DFT results

amorphous SiO2 with 1.4 free OH per nm², recoil ejection of Si from the surface, kick along the outward normal to the Si atom, which has 4 Si-O bonds to the surface and lies 1.27 Å below the highest atom, 1.45 nm² cell at 0 K, one trajectory after a recoil of 23.43 eV / r2SCAN molecular dynamics (remark: a learned potential made the glass) / potential energy change ΔV at 43.38 fs along the trajectory 18.37 eV / potential energy change ΔV at 55.38 fs along the trajectory 18.82 eV / potential energy change ΔV at 71.88 fs along the trajectory 19.07 eV / potential energy change ΔV at 88.38 fs along the trajectory 19.41 eV
initially bare monoclinic HfO2(-111), then modified (O replaced by S: 3.1 per nm²), recoil ejection of HfS from the surface, kick along the outward normal to the group HfS as a whole with ligands that it shared with its neighbours, which has 4 Hf-O, 1 Hf-S and 1 S-Hf bonds to the surface and whose Hf lies 1.48 Å below the highest atom, 1.31 nm² cell at 0 K, one trajectory after a recoil of 17.27 eV / r2SCAN molecular dynamics (remark: may be off, as the trajectory didn't conserve energy well) / potential energy change ΔV at 140.83 fs along the trajectory 12.45 eV / potential energy change ΔV at 182.83 fs along the trajectory 13.78 eV / potential energy change ΔV at 245.82 fs along the trajectory 13.43 eV / potential energy change ΔV at 314.82 fs along the trajectory 13.77 eV
reconstructed amorphous Si3N4 with NH2 and NH, plus 3.4 HF per nm², recoil ejection of Si from the surface, kick along the outward normal to the Si atom and not to its ligands, which has 3 Si-N and 1 Si-F bonds to the surface or its ligands and lies 2.02 Å below the highest atom, 1.16 nm² cell at 0 K, one trajectory after a recoil of 19.0 eV / r2SCAN molecular dynamics (remark: a learned potential made the glass) / potential energy change ΔV at 112.81 fs along the trajectory 13.33 eV / potential energy change ΔV at 135.27 fs along the trajectory 14.22 eV